First-principles data

| Crystal | Space group | Method | Remark | Top optical phonon [cm-1] |
|---|---|---|---|---|
| tetragonal CuIn₃Sb₂Te₂ | P-4m2 | PBEsol | without LO-TO splitting | 181 |